formula	symmetry	system	method	remark	result	experimental value
HfRuSi	Pnma	(100) surface, 15.9 Å film	r²SCAN+D3(BJ)-ATM	-	work function Φ 4.75 eV	-
MoTe2 (molybdenum(IV) telluride)	P-6m2, no. 187	two-dimensional structure, 3 layers	rVV10	doubtful	ionisation energy 4.95 eV	MoTe2 (P63/mmc): ionisation energy = 4.9 eV ((0001) face, photoemission)
Al3AgLa3Ge2	P31m, no. 157	neutral missing Ge atom (v(Ge)), 27-atom cell	DFT-LDA	-	DOS within ~0.4 eV of E_F 0.494 states/eV per atom	-
In2SbSe(1 1 0) surface	P4/mmm, no. 123	14.8 Å film	r²SCAN	-	mean nearest-neighbour distance 2.892 Å; geometric slab thickness excluding atomic radii 12.46 Å; shortest nearest-neighbor distance 2.798 Å	-